With ωB97X-D3(BJ), we obtain for the vapor-phase ligand metathesis of Nb(CH3)3Cl2 with Zn(C2H5)2 giving Nb(C2H5)(CH3)3Cl and Zn(C2H5)Cl an entropy of reaction at 298 K and 1 bar of -12.2 J/(mol K) and a ΣZPE(products) − ΣZPE(reactants) of 3.6 kJ/mol.

Calculations on the gas-phase addition of HF to OsO4 to form OsO3(OH)F with ωB97X-D3(BJ) yield an entropy of reaction at 298 K and 1 bar of -124.7 J/(mol K) and a ΣZPE(products) − ΣZPE(reactants) of 12.4 kJ/mol.

With ωB97X-D3(BJ), we obtain for the gas-phase reaction GeH(NH2)3 + NH3 → Ge(NH2)4 + H2 an entropy of reaction at 298 K and 1 bar of -44.8 J/(mol K) and a ΣZPE(products) − ΣZPE(reactants) of -15.3 kJ/mol.

Calculations on the gas-phase protolysis RuCl2(CO)3 + CH3OH → Ru(CH3O)Cl(CO)3 + HCl with ωB97X-D3(BJ) yield an entropy of reaction at 298 K and 1 bar of -18.4 J/(mol K) and a ΣZPE(products) − ΣZPE(reactants) of -9.7 kJ/mol.

With ωB97X-D3(BJ) (ωB97X-V for some structures), we obtain for the gas-phase addition MoOCl4 + SiH3N(CH3)2 → Mo(N(CH3)2)(SiH3O)Cl4 an entropy of reaction at 298 K and 1 bar of -165.7 J/(mol K) and a ΣZPE(products) − ΣZPE(reactants) of 2.7 kJ/mol.

Calculations on the gas-phase reaction MoO2Br2 + SiF(OSiH3)3 → MoO2BrF + SiBr(OSiH3)3 (second reactant: a molecular model of a fluoride; surface modeled: silica) with ωB97X-D3(BJ) yield an entropy of reaction at 298 K and 1 bar of 11.9 J/(mol K).

With ωB97X-D3(BJ), we obtain for the abstraction reaction CH3 + Sc(N(CH3)2)3 → Sc(CH3NCH2)(N(CH3)2)2 + CH4 (gas phase) an entropy of reaction at 298 K and 1 bar of 4.9 J/(mol K) and a ΣZPE(products) − ΣZPE(reactants) of 5.7 kJ/mol.

Calculations on the gas-phase reaction Sc(SiH3)3 → Sc(SiH3)2 + SiH3 with PBE0-D3(BJ) (remark: not checked against measurements) yield a reaction entropy at 298 K and 1 bar of 149 J/(mol K).

With ωB97X-D3(BJ), we obtain for the gas-phase protolysis NiCp2 + CH3SH → Ni(CH3S)Cp + CpH an entropy of reaction at 298 K and 1 bar of 35.1 J/(mol K) and a ΣZPE(products) − ΣZPE(reactants) of 5.7 kJ/mol.

Calculations on the gas-phase ligand exchange Ir(acac)(cod) + BCl3 → Ir(cod)Cl + BCl2OC(CH3)(CHC(CH3)(O)) (acac: acetylacetonate, cod: 1,5-cyclooctadiene) with ωB97X-D3(BJ) yield an entropy of reaction at 298 K and 1 bar of 21.2 J/(mol K) and a ΣZPE(products) − ΣZPE(reactants) of 2.6 kJ/mol.

Calculations on the gas-phase protolysis Ir(acac)(cod) + CH3CH(CH3)OH → Ir(CH3CH(CH3)O)(cod) + Hacac (Hacac: acetylacetone (enol), acac: acetylacetonate, cod: 1,5-cyclooctadiene) with ωB97X-D3(BJ) yield an entropy of reaction at 298 K and 1 bar of 6.4 J/(mol K) and a ΣZPE(products) − ΣZPE(reactants) of -3.4 kJ/mol.

With ωB97X-D3(BJ), we obtain for the gas-phase ligand exchange Cu(iPr-amd) + SiCl4 → CuCl + SiCl3N(C(CH3)(NCH(CH3)2))(CH(CH3)2) (iPr-amd: N,N'-diisopropylacetamidinate) an entropy of reaction at 298 K and 1 bar of -19.2 J/(mol K) and a ΣZPE(products) − ΣZPE(reactants) of 6.5 kJ/mol.

Calculations on the gas-phase reaction of the rhodium amidinate complex Rh(Me-amd)(CO)2 with OH to form Rh(CH3NC(CH2)NCH3)(CO)2 and H2O (Me-amd: N,N'-dimethylacetamidinate) with ωB97X-D3(BJ) yield an entropy of reaction at 298 K and 1 bar of 3.2 J/(mol K).

With ωB97X-D3(BJ), we obtain for the gas-phase abstraction Pt(CH3)3Cp + CH3 → Pt(CH2)(CH3)2Cp + CH4 an entropy of reaction at 298 K and 1 bar of -1.9 J/(mol K) and a ΣZPE(products) − ΣZPE(reactants) of 2.9 kJ/mol.

Calculations on the gas-phase ligand exchange MoO2(acac)2 + Zn(C2H5)2 → MoO2(C2H5)(acac) + Zn(C2H5)(acac) (acac: acetylacetonate) with ωB97X-D3(BJ) yield an entropy of reaction at 298 K and 1 bar of 17.0 J/(mol K) and a ΣZPE(products) − ΣZPE(reactants) of 1.0 kJ/mol.

Calculations on the gas-phase reaction Mg(OMe)2 + H2O → Mg(OH)(OMe) + MeOH with PBE0-D3(BJ) (remark: not checked against measurements) yield a reaction entropy at 298 K and 1 bar of 32 J/(mol K).

Calculations on the gas-phase reaction Hf(CH3)2Cp2 + Si(OH)(NH2)3 → Hf(OSi(NH2)3)(CH3)2Cp + CpH (second reactant: a molecular model of a silanol on nitride; surface modeled: silicon nitride) with ωB97X-D3(BJ) (remark: the new group bends back onto the metal, which a surface may not allow) yield an entropy of reaction at 298 K and 1 bar of -3.3 J/(mol K) and a ΣZPE(products) − ΣZPE(reactants) of -2.2 kJ/mol.

Calculations on the gas-phase ligand exchange Nb(CH3)3Cl2 + SiH3N(CH3)2 → Nb(N(CH3)2)(CH3)3Cl + SiH3Cl with ωB97X-D3(BJ) yield an entropy of reaction at 298 K and 1 bar of -13.5 J/(mol K) and a ΣZPE(products) − ΣZPE(reactants) of 0.6 kJ/mol.

With ωB97X-D3(BJ), we obtain for the vapor-phase ligand metathesis of W(CH3)Cl4 with Al(CH3)3 giving W(CH3)2Cl3 and Al(CH3)2Cl an entropy of reaction at 298 K and 1 bar of 2.3 J/(mol K) and a ΣZPE(products) − ΣZPE(reactants) of 4.2 kJ/mol.

Calculations on the gas-phase reaction SiBr3F + HF → SiBr2F2 + HBr with ωB97X-D3(BJ) yield an entropy of reaction at 298 K and 1 bar of 6.4 J/(mol K) and a ΣZPE(products) − ΣZPE(reactants) of -3.7 kJ/mol.

Calculations on the gas-phase reaction Rh(hfac)(CO) + Si2H6 → Rh(SiH3)2(hfac)(CO) (hfac: hexafluoroacetylacetonate) with ωB97X-D3(BJ) (remark: the bond is only partly broken in the product) yield an entropy of reaction at 298 K and 1 bar of -172.0 J/(mol K) and a ΣZPE(products) − ΣZPE(reactants) of 8.5 kJ/mol.

With ωB97X-D3(BJ), we obtain for the vapor-phase oxidative addition (OA) step Rh(CH2CHCH2)(CO) + H2S → RhH(CH2CHCH2)(SH)(CO) an entropy of reaction at 298 K and 1 bar of -154.9 J/(mol K) and a ΣZPE(products) − ΣZPE(reactants) of 9.3 kJ/mol.

Calculations on the gas-phase ligand exchange Ru(MeCp)2 + AlCl3 → Ru(MeCp)Cl + Al(MeCp)Cl2 with ωB97X-D3(BJ) yield an entropy of reaction at 298 K and 1 bar of 46.9 J/(mol K) and a ΣZPE(products) − ΣZPE(reactants) of -2.6 kJ/mol.

Calculations on the gas-phase abstraction Ru(EtCp)2 + F → Ru(cyclo[C(CH2CH2)CHCHCHCH])(EtCp) + HF with ωB97X-D3(BJ) yield an entropy of reaction at 298 K and 1 bar of 26.1 J/(mol K) and a ΣZPE(products) − ΣZPE(reactants) of -15.2 kJ/mol.

With ωB97X-D3(BJ), we obtain for the gas-phase reaction Rh(hfac)(CO)2 + SiH2Cl2 → RhH(SiHCl2)(hfac)(CO)2 (hfac: hexafluoroacetylacetonate) an entropy of reaction at 298 K and 1 bar of -169.1 J/(mol K) and a ΣZPE(products) − ΣZPE(reactants) of 1.9 kJ/mol.

With ωB97X-D3(BJ), we obtain for the gas-phase reaction RhF6 + PH3 → Rh(PH2)F5 + HF (remark: a species has a lower, rearranged form; a species is a high-lying quartet, not what would really form) an entropy of reaction at 298 K and 1 bar of 29.0 J/(mol K) and a ΣZPE(products) − ΣZPE(reactants) of -0.7 kJ/mol.

Calculations on the vapor-phase ligand metathesis of InHF2 with BH3 giving InH2F and BH2F with ωB97X-D3(BJ) yield an entropy of reaction at 298 K and 1 bar of 8.0 J/(mol K) and a ΣZPE(products) − ΣZPE(reactants) of 0.9 kJ/mol.

Calculations on the gas-phase oxidative addition Pt(CH3)2(CO) + CH3OH → PtH(CH3O)(CH3)2(CO) with ωB97X-D3(BJ) (remark: a species has a lower, rearranged form; the path may end in a higher isomer of the product) yield an entropy of reaction at 298 K and 1 bar of -174.0 J/(mol K) and a ΣZPE(products) − ΣZPE(reactants) of 2.9 kJ/mol.

With ωB97X-D3(BJ), we obtain for the vapor-phase ligand metathesis of MoOF4 with BCl3 giving MoOClF3 and BCl2F an entropy of reaction at 298 K and 1 bar of 20.3 J/(mol K) and a ΣZPE(products) − ΣZPE(reactants) of 1.4 kJ/mol.

Calculations on the vapor-phase ligand metathesis of RhF6 with GeH4 giving RhHF5 and GeH3F with ωB97X-D3(BJ) (remark: a species has a lower, rearranged form) yield an entropy of reaction at 298 K and 1 bar of 56.1 J/(mol K) and a ΣZPE(products) − ΣZPE(reactants) of 0.0 kJ/mol.

Calculations on the gas-phase ligand exchange SiH2I2 + BBr3 → SiHBrI2 + BHBr2 with ωB97X-D3(BJ) yield an entropy of reaction at 298 K and 1 bar of 13.1 J/(mol K) and a ΣZPE(products) − ΣZPE(reactants) of 2.5 kJ/mol.

With ωB97X-D3(BJ), we obtain for the protolytic cleavage of a ligand from In(CH3)3 by CH3CH(CH3)OH yielding In(CH3CH(CH3)O)(CH3)2 and CH4 in the gas phase an entropy of reaction at 298 K and 1 bar of -43.0 J/(mol K) and a ΣZPE(products) − ΣZPE(reactants) of -0.2 kJ/mol.